Task: estimate the DFT-r2SCAN result for F$_{O}$ in hexagonal Ca$_{4}$OCl$_{6}$ (P6$_{3}$mc, No. 186) (substituted fraction x = 1/4).
Answer: substitution energy 2.0 eV

Q: What does DFT-r2SCAN give for VFe4Al3 (P4/mmm)?
A: The cell parameter a is 2.838 Å and the lattice constant c is 11.46 Å.